V_N + F near the Al$_2$SiO$_5$/GaN(0001) interface, N-face GaN(000$\bar{1}$)/Al$_2$SiO$_5$, interface no. 2, 0.8 Å on the GaN side | TASK (remark: one site in one model; shallow levels aren't counted; includes a wider rearrangement of the stack; its depth differs with its charge) | equilibrium charge state with E$_F$ = E$_{VBM}$ of GaN: 2 e | stable charge state at the CBM of GaN: 0.00 e
H_i near the HfO$_2$/GaN(0001) interface, 1.1 Å into the amorphous HfO2 from interface 1, the Ga face, (0001), of GaN against HfO2, bonded to 1 O at charge +1, bonded to 1 Ga + 1 Hf at charge -1 | TASK (remark: one site in one model; shallow levels aren't counted; its depth differs with its charge) | equilibrium charge state with E$_F$ = E$_{VBM}$ of GaN: 1 e | stable charge state at the CBM of GaN: -1 e
V_O + H near the Al$_2$O$_3$/GaN(0001) interface, N-face (000$\bar{1}$) GaN/a-Al$_2$O$_3$ interface 2, 1.1 Å into the Al$_2$O$_3$ | HISS (remark: one site in one model; shallow levels aren't counted; the passivant doesn't stay bonded at the defect; the defect moves or rebonds away from this site; includes a wider rearrangement of the stack; its depth differs with its charge) | equilibrium charge state with E$_F$ = E$_{VBM}$ of GaN: 3 e | stable charge state at the CBM of GaN: -1 e
H_i near the Si$_3$N$_4$/GaN interfaces (polar faces of GaN), a-Si$_3$N$_4$/GaN(0001) (Ga face) interface 1, 5.0 Å into the a-Si$_3$N$_4$, 1 N bonded at q = +1, 1 Si bonded at q = -1 | DFT-HSE06 (remark: one site in one model; shallow levels aren't counted; its depth differs with its charge) | equilibrium charge state with E$_F$ = E$_{VBM}$ of GaN: 1 e | stable charge state at the CBM of GaN: -1 e
Ga vacancy near the interface of a SiO$_2$ layer on a GaN(1$\bar{1}$00) substrate, in GaN, 1.5 Å from interface 2, bonded to 4 N atoms | DFT-r2SCAN (remark: one site in one model; shallow levels aren't counted; the defect moves or rebonds away from this site) | equilibrium charge state with E$_F$ = E$_{VBM}$ of GaN: 3 e | stable charge state at the CBM of GaN: -3 e
F-decorated N vacancy near the interface of Al$_{0.25}$Ga$_{0.75}$N grown pseudomorphically on GaN(0001), 1.0 Å into the Al0.25Ga0.75N from interface 1, the Ga face, (0001), of GaN against Al0.25Ga0.75N | DFT-HSE06 (remark: one site in one model; shallow levels aren't counted) | equilibrium charge state with E$_F$ = E$_{VBM}$ of GaN: 2 e | stable charge state at the CBM of GaN: 0.00 e